First-principles data

H-terminated Si(100)-(2×1) (one H per dimer atom), band of the antisymmetric stretch of H bonded to Ru and Si (one mode per cell) at the reacting site after the step Si-H* + Ru(EtCp)(dmpd) → Si-Ru(EtCp)* + Hdmpd (dmpd = 2,4-dimethylpentadienyl), in-plane cell area of 1.2 nm² / r²SCAN+rVV10 (remark: the product may have lower forms) / share of the named motion in the band 69 %